Simulation summary

According to r²SCAN+rVV10, AcIO [P4/nmm, No. 129] has an average Bader volume per Ac atom of 23.4 Å3, an average Bader volume per O atom of 14.4 Å3 and an average Bader volume per I atom of 45.7 Å3.